Relaxed structures from a DFT study of the gas-phase oxidative addition RhH(CO)3 + GeH4 → RhH2(GeH3)(CO)3

They can include metastable forms and fragments. Learned potentials proposed many of the starting structures.

A free molecule (3 C, 1 Ge, 5 H, 3 O and 1 Rh atoms, singlet), relaxed in ωB97X-D3(BJ):
13
pbc="F F F"
Rh -0.284 -0.456 -0.275
C -0.802 -0.84 1.595
O -1.01 -1.05 2.689
C -1.548 1.008 -0.696
O -2.2 1.896 -0.963
C -1.061 -1.993 -1.262
O -1.416 -2.885 -1.864
Ge 1.41 1.14 0.461
H 0.992 2.589 0.123
H 2.792 0.911 -0.171
H 1.598 1.083 1.993
H 1.016 -1.322 -0.045
H 0.515 -0.081 -1.585
